Simulation summary

the study of doping limits (r2SCAN, against HSE06's band edges) predicts that MgZnSi2As4 (space group I-4) has a CBM energy minus n-type Fermi-level pinning energy of 0.34 eV, an EF − EV at the p-type doping limit of 0.18 eV and a max(n-type doping limit below CBM, p-type doping limit above VBM) of 0.34 eV.